Relaxed structures from a DFT study of Zn on Ta's site at the ⟨100⟩ edge dislocation in Ta (Im-3m)

They can include metastable forms and reference structures, such as a clean host or a free molecule. Learned potentials proposed many of the starting structures, and made any amorphous part.

The defect in the perfect supercell (Ta251Zn), relaxed in PBEsol with the first 46 atoms held:
252
Lattice="22.9729 0 0 11.4865 20.8855 0 0 0 9.2825" pbc="T T T"
Ta 11.487 2.321 0
Ta 11.487 6.962 0
Ta 9.846 9.283 0
Ta 13.127 9.283 0
Ta 16.409 9.283 0
Ta 21.332 11.603 0
Ta 24.614 11.603 0
Ta 27.896 11.603 0
Ta 22.973 13.924 0
Ta 22.973 18.565 0
Ta 11.487 0 2.321
Ta 11.487 4.641 2.321
Ta 9.846 6.962 2.321
Ta 13.127 6.962 2.321
Ta 8.205 9.283 2.321
Ta 11.487 9.283 2.321
Ta 14.768 9.283 2.321
Ta 19.691 11.603 2.321
Ta 22.973 11.603 2.321
Ta 26.255 11.603 2.321
Ta 21.332 13.924 2.321
Ta 24.614 13.924 2.321
Ta 22.973 16.244 2.321
Ta 11.487 2.321 4.641
Ta 11.487 6.962 4.641
Ta 9.846 9.283 4.641
Ta 13.127 9.283 4.641
Ta 16.409 9.283 4.641
Ta 21.332 11.603 4.641
Ta 24.614 11.603 4.641
Ta 27.896 11.603 4.641
Ta 22.973 13.924 4.641
Ta 22.973 18.565 4.641
Ta 11.487 0 6.962
Ta 11.487 4.641 6.962
Ta 9.846 6.962 6.962
Ta 13.127 6.962 6.962
Ta 8.205 9.283 6.962
Ta 11.487 9.283 6.962
Ta 14.768 9.283 6.962
Ta 19.691 11.603 6.962
Ta 22.973 11.603 6.962
Ta 26.255 11.603 6.962
Ta 21.332 13.924 6.962
Ta 24.614 13.924 6.962
Ta 22.973 16.244 6.962
Zn 0 0.001 0
Ta 3.28 -0.002 0.002
Ta 6.575 0.001 0
Ta 9.842 0 0
Ta 13.131 0.001 0
Ta 16.399 0 0
Ta 1.644 2.322 0
Ta 4.908 2.315 0.002
Ta 8.202 2.321 0.002
Ta 3.283 4.643 -0.001
Ta 6.56 4.637 0
Ta 9.844 4.64 0.001
Ta 13.129 4.64 0
Ta 16.413 4.637 0
Ta 19.689 4.642 -0.001
Ta 22.973 4.631 0
Ta 4.921 6.958 0
Ta 8.205 6.96 0
Ta 14.768 6.962 0
Ta 18.053 6.958 -0.001
Ta 24.611 6.961 -0.001
Ta 6.565 9.282 -0.001
Ta 19.69 9.283 0
Ta 22.973 9.28 -0.001
Ta 26.256 9.282 -0.001
Ta 8.204 11.604 0.001
Ta 11.487 11.606 0.001
Ta 14.769 11.604 0
Ta 18.05 11.605 0
Ta 9.848 13.925 0.001
Ta 13.126 13.924 0.001
Ta 16.406 13.929 0.001
Ta 19.691 13.925 0
Ta 26.255 13.925 0
Ta 29.539 13.928 0.001
Ta 14.77 16.244 0.001
Ta 18.047 16.249 0
Ta 21.331 16.246 0
Ta 24.616 16.246 0
Ta 27.9 16.249 0
Ta 31.176 16.244 0.001
Ta 11.487 16.255 0.001
Ta 13.13 18.559 0.003
Ta 16.395 18.569 0.002
Ta 19.688 18.565 0.002
Ta 32.816 18.564 0
Ta 1.639 0.002 2.328
Ta 4.907 0.001 2.321
Ta 8.204 0 2.322
Ta 14.769 0 2.321
Ta 18.069 -0.001 2.317
Ta 3.272 2.317 2.321
Ta 6.559 2.319 2.321
Ta 9.845 2.321 2.321
Ta 13.129 2.32 2.321
Ta 16.414 2.316 2.318
Ta 19.703 2.315 2.317
Ta 22.971 2.322 2.322
Ta 4.92 4.637 2.322
Ta 8.202 4.64 2.322
Ta 14.771 4.641 2.321
Ta 18.052 4.637 2.321
Ta 21.333 4.631 2.312
Ta 24.611 4.629 2.314
Ta 6.563 6.962 2.32
Ta 16.41 6.962 2.32
Ta 19.694 6.958 2.321
Ta 22.972 6.956 2.321
Ta 26.252 6.957 2.321
Ta 18.049 9.284 2.32
Ta 21.332 9.283 2.319
Ta 24.614 9.282 2.319
Ta 27.896 9.283 2.32
Ta 6.563 11.603 2.321
Ta 9.846 11.604 2.32
Ta 13.128 11.604 2.32
Ta 16.41 11.603 2.321
Ta 8.208 13.929 2.322
Ta 11.486 13.929 2.323
Ta 14.766 13.928 2.323
Ta 18.049 13.924 2.32
Ta 27.897 13.924 2.321
Ta 16.406 16.249 2.323
Ta 19.689 16.246 2.322
Ta 26.258 16.245 2.321
Ta 29.539 16.248 2.322
Ta 9.848 16.257 2.314
Ta 13.126 16.257 2.315
Ta 11.488 18.563 2.325
Ta 14.758 18.572 2.323
Ta 18.046 18.569 2.321
Ta 21.332 18.565 2.321
Ta 24.615 18.565 2.321
Ta 27.899 18.569 2.317
Ta 31.188 18.569 2.319
Ta 32.82 20.881 2.327
Ta 0 0.001 4.641
Ta 3.287 0 4.642
Ta 6.557 0 4.643
Ta 9.842 0 4.641
Ta 13.132 0 4.642
Ta 16.417 0 4.639
Ta 19.687 0 4.64
Ta 1.634 2.309 4.641
Ta 4.918 2.322 4.643
Ta 8.202 2.321 4.642
Ta 14.771 2.321 4.641
Ta 18.056 2.322 4.639
Ta 21.337 2.307 4.64
Ta 3.277 4.64 4.642
Ta 6.562 4.64 4.641
Ta 9.845 4.641 4.642
Ta 13.128 4.641 4.641
Ta 16.411 4.639 4.64
Ta 19.696 4.638 4.639
Ta 22.971 4.66 4.639
Ta 4.922 6.961 4.641
Ta 8.203 6.961 4.641
Ta 14.77 6.96 4.641
Ta 18.05 6.96 4.642
Ta 21.331 6.962 4.641
Ta 24.614 6.963 4.639
Ta 6.564 9.283 4.641
Ta 19.691 9.28 4.641
Ta 22.973 9.283 4.641
Ta 26.255 9.281 4.641
Ta 8.205 11.605 4.642
Ta 11.486 11.603 4.642
Ta 14.768 11.606 4.642
Ta 18.049 11.603 4.642
Ta 9.845 13.924 4.643
Ta 13.129 13.925 4.642
Ta 16.409 13.927 4.641
Ta 19.69 13.926 4.641
Ta 26.257 13.925 4.642
Ta 29.537 13.925 4.642
Ta 11.488 16.226 4.644
Ta 14.764 16.248 4.644
Ta 18.048 16.247 4.643
Ta 21.331 16.245 4.642
Ta 24.615 16.245 4.641
Ta 27.898 16.246 4.641
Ta 31.183 16.247 4.641
Ta 13.122 18.579 4.643
Ta 16.404 18.564 4.644
Ta 19.689 18.565 4.642
Ta 26.258 18.565 4.641
Ta 29.542 18.564 4.64
Ta 32.825 18.578 4.642
Ta 1.639 0.005 6.956
Ta 4.905 0.002 6.965
Ta 8.205 0.001 6.962
Ta 14.769 0.001 6.961
Ta 18.066 -0.001 6.962
Ta 21.334 -0.002 6.955
Ta 3.272 2.318 6.964
Ta 6.56 2.317 6.965
Ta 9.845 2.321 6.962
Ta 13.128 2.321 6.961
Ta 16.414 2.317 6.962
Ta 19.701 2.315 6.96
Ta 22.971 2.324 6.958
Ta 4.921 4.638 6.961
Ta 8.203 4.641 6.962
Ta 14.771 4.64 6.961
Ta 18.053 4.637 6.96
Ta 21.334 4.63 6.968
Ta 24.611 4.63 6.968
Ta 6.563 6.962 6.962
Ta 16.41 6.962 6.963
Ta 19.693 6.959 6.96
Ta 22.974 6.957 6.96
Ta 26.251 6.957 6.961
Ta 18.049 9.284 6.962
Ta 21.332 9.282 6.963
Ta 24.614 9.283 6.963
Ta 27.897 9.283 6.962
Ta 6.564 11.602 6.962
Ta 9.846 11.604 6.964
Ta 13.127 11.604 6.964
Ta 16.41 11.602 6.963
Ta 8.208 13.929 6.962
Ta 11.487 13.93 6.962
Ta 14.766 13.928 6.962
Ta 18.049 13.924 6.963
Ta 27.897 13.924 6.963
Ta 19.689 16.246 6.962
Ta 26.258 16.246 6.961
Ta 29.54 16.249 6.96
Ta 9.848 16.257 6.969
Ta 13.126 16.256 6.971
Ta 16.407 16.25 6.962
Ta 11.489 18.564 6.96
Ta 14.757 18.572 6.965
Ta 18.046 18.57 6.965
Ta 21.331 18.566 6.962
Ta 24.615 18.565 6.961
Ta 27.901 18.567 6.962
Ta 31.187 18.57 6.962
Ta 19.693 0.003 9.281
Ta 14.772 2.321 9.281
Ta 18.064 2.317 9.281
Ta 21.33 2.328 9.279
Ta 21.333 6.963 9.281
Ta 26.258 18.564 9.281
Ta 29.552 18.571 9.281
